Simulation summary

compound & symmetry & system & method & result \\
\hline
Sn$_4$S$_4$Se$_3$Te & Cm, no. 8 & indium dopant on a tin site (In$_{Sn}$) (site 3 of 3), substituted fraction x = 1/8 & LDA & substitution energy E$_{sub}$ 0.08 eV \\
BaRh$_2$GaAs(100) surface & I4mm, no. 107 & 8.4 Å thick & GGA-PBEsol & theoretical E$_g$ 0.00 eV \\
Ti$_2$Au$_2$Al$_3$Ga & Fmmm, no. 69 & - & GGA-PBEsol & electronic DOS in a window of about ±0.4 eV centered on the Fermi energy 0.483 states/eV per atom; excess enthalpy over a mechanical mixture of P4/mmm TiAuAl$_2$ and P4/mmm TiAuGa$_2$ 0.829 meV per atom \\
In$_6$P$_2$As$_3$Sb & P1, no. 1 & neutral indium vacancy defect (Vac$_{In}$) (site 6 of 6), periodic cell with 24 atoms & HSE & theoretical energy gap between occupied and unoccupied states 0.000 eV \\